Calculated properties

pristine Rh(111) slab, band of the C-H stretch of CH3 bonded to two Rh (the lower in wavenumber of 2 such; one mode per cell) at the reacting site after the step AlMe3 → AlMe2* + Me*, simulation cell of 1.0 nm² / r2SCAN+rVV10 (remark: not checked against measurements; the product may have lower forms) / surface-normal component of the infrared intensity per cell 1.0 km/mol
α-cristobalite SiO2(101) surface with 4.9 single silanol groups per nm², band of the antisymmetric deformation of CH3 bonded to N (12 modes per cell) at the reacting site after the step O-H* + HfCp(NMe2)3 → O-Hf(NMe2)3* + CpH, simulation cell of 1.6 nm² / r2SCAN+rVV10 (remark: not checked against measurements; the product may have lower forms) / surface-normal component of the infrared intensity per cell 24 km/mol